orthorhombic Ga2Se5 (Pnnm, No. 58) was studied in r2SCANh (remark: without LO-TO splitting), where its top optical phonon equals 300 cm⁻¹.